Computed values

ωB97M-V/C-PCM//B3LYP-D4 predicts that H3PO4-facilitated water attack on cluster-modeled SiCN (Si(NH2)3-N(CH3)SiH3) with Si-N bond rupture in an aqueous medium (3 further explicit waters, etchant at 1 mol/L, associative path) (remark: this method missed its lab check) has a Gibbs energy of the eighth intermediate relative to the separated reactants (adduct, 25 °C) of -15.7 kJ/mol and a Gibbs energy of the product complex relative to the separated reactants (25 °C) of -66.1 kJ/mol. LC-ωPBE-D3(BJ)/SMD//B3LYP-D4 predicts that the aqueous cleavage of the Si-O bond of Si(NH2)2(OH)-OSiH3 (a cluster model of silicon oxynitride) by water (helped by H3PO4) (3 further explicit waters, etchant at 1 mol/L, associative path) (remark: this method missed its lab check) has a Gibbs energy of the eighth intermediate relative to the separated reactants (adduct, 25 °C) of -27.3 kJ/mol, a Gibbs energy of the ninth transition state relative to the separated reactants (Si-O breaks, 25 °C) of -10.8 kJ/mol and a Gibbs energy of the product complex relative to the separated reactants (25 °C) of -56.0 kJ/mol.